First-principles data

1. PdAu3Ag5Sn3 (space group P3m1), Pt substituting for Pd, 1 in 4: DFT-PBEsol electronic density of states near the Fermi level (within about 0.4 eV) 0.339 states/eV per atom
2. Al3GaInSb5 (space group Imm2), neutral antimony interstitial (Sb_i), 50-atom simulation cell, with respect to the elemental phases: r²SCAN+SOC (remark: doubtful: it includes the strain energy of another functional's geometry) energy of formation 3.66 eV
3. F6LaNaSr (space group P3): SevenNet-0 (machine-learned potential) formation energy per atom -3.76 eV/atom
4. Br3CdCl3RbSb (space group P1): PET-OMat-S (machine-learned potential) volume per atom 37.0 Å^3/atom
5. Al3BN2P2 (11-20) (space group P3m1), 6.6 Å slab: DFT-r2SCAN ionization potential (IP) 5.35 eV
6. IrCo2NiGa4 (space group R-3m), (11-20) surface, 8.2 Å film: DFT-PBEsol magnetization M 0.00 μ_B/atom
7. CaSn2S3 (space group I4/mmm): optPBE-vdW (remark: doubtful: it includes the strain energy of another functional's geometry) formation energy per atom -1.16 eV/atom
8. CHf2Zn (0 0 1) (space group Cmcm), 8.9 Å slab: DFT-HSE06 (remark: doubtful: it includes the strain energy of another functional's geometry) surface formation energy 1.83 J m-2
9. Sr2PdIn2 (space group C2/m), (010) surface, 8.8 Å film: DFT-r2SCAN surface formation energy 0.73 J m-2
10. GaIn2Mg5 (space group C2/m): mBEEF electronic density of states near the Fermi level (within about 0.4 eV) 0.363 states/eV per atom
11. AtFRa (space group P4/nmm): DFT-HSE06 calculated maximum gap around the Fermi energy 4.017 eV, calculated occupied-unoccupied gap 4.017 eV
12. CuLaRuY, slab cut parallel to the (110) plane, thickness of about 7 Å, with substitution of the outermost Cu by Au: DFT-r2SCAN workfunction 3.20 eV
13. BLaS3 (space group P2_1/m): LAK electron band mass 0.99 m_0
14. CdEuSn (10-10) (space group P6_3mc), 4.2 Å slab: DFT-HSE06 (remark: doubtful: it includes the strain energy of another functional's geometry) surface formation energy 0.89 J m-2
15. CoNi2Ru3 (0 1 0) (space group Cm), 3.9 Å slab: BEEF-vdW workfunction 4.64 eV
16. Ir3Mo (space group P6_3/mmc), molybdenum-site strontium (Sr_Mo), 1 of 6 replaced: DFT-PBEsol electronic density of states near the Fermi level (within about 0.4 eV) 0.545 states/eV per atom
17. AuBiSn2 (space group R-3m): DFT-PBEsol electronic density of states near the Fermi level (within about 0.2 eV) 0.503 states/eV per atom, ⟨v_F⟩ 9.564 10⁵ m/s
18. CdGaY (space group Cmcm): DFT-r2SCAN volume per atom 22.4 Å^3/atom
19. Zr6CrN7 (space group R-3m), neutral Cr-on-Zr antisite (site 3 of 3), 42-atom cell: r²SCAN+rVV10 (remark: doubtful) M_tot per cell 9.687 μB
20. Hf3NbCN2 (space group I4mm), Ti substituting for Hf (4-fold site), 1 in 15: TM (remark: doubtful: it includes the strain energy of another functional's geometry) substitution energy E_sub 0.06 eV
21. Ga6Ge5La3Si (space group R3): DFT-HSE06 electronic density of states near the Fermi level (within about 0.4 eV) 0.274 states/eV per atom, LaGa2Ge2–LaGa2Si2 mixing energy (P-3m1 endmembers as reference) -0.144 meV/atom
22. CHfNZr (1 0 0) (space group I-4m2), 4.6 Å slab: DFT-r2SCAN workfunction 2.41 eV
23. Al4Ca2CuPt3 (space group C222): DFT-r2SCAN lattice constant a 6.070 Å, cell length b 6.078 Å, c lattice constant 10.05 Å
24. MgO8Zn7 (space group R3m), zinc-site cobalt (Co_Zn) (site 4 of 7), 1 of 21 replaced: HISS calculated occupied-unoccupied gap 3.195 eV, M_tot per cell 3 μB, maximum spin magnetic moment on a single atom 2.609 μB
25. Ag4O4STe (space group P2_13): rMS-RPBEl (remark: doubtful: it includes the strain energy of another functional's geometry) formation energy per atom -0.55 eV/atom
26. Ag2GaSiSr, slab cut parallel to the (100) plane, roughly 9 angstroms thick, using the ordered phase's crystallographic axes, outermost silver atoms replaced by gold: DFT-r2SCAN calculated VBM–CBM gap 0.00 eV
27. Co8Nb3Ta (space group P3m1), neutral cobalt vacancy (V_Co) (site 2 of 4), 36-atom simulation cell, with respect to the elemental phases: DFT-r2SCAN energy of formation 2.15 eV
28. Ag6Au5Zn (0 0 1) (space group Immm), 12.0 Å slab: DFT-PBEsol workfunction 4.70 eV
29. AsLaRu2Si (space group I4mm), neutral arsenic vacancy (V_As), 25-atom simulation cell: DFT-PBEsol electronic density of states near the Fermi level (within about 0.4 eV) 0.630 states/eV per atom
30. ClHIK (space group Pm), neutral hydrogen vacancy (V_H), 32-atom simulation cell: r²SCAN+D3(BJ) M_tot per cell 1 μB, maximum spin magnetic moment on a single atom 0.417 μB
31. Ni2PtS2SeTe3 (space group P1): r²SCAN+rVV10 mean S–neighbor distance (3 nearest neighbors) 2.383 Å
32. ZrTi2Pt3Si3 (space group P3m1): SevenNet-0 (machine-learned potential) Hill shear modulus 20.39 GPa, Young's modulus E in the Hill approximation 58.59 GPa, c11 180.5 GPa, c12 139.8 GPa, c13 141.5 GPa, c33 184.1 GPa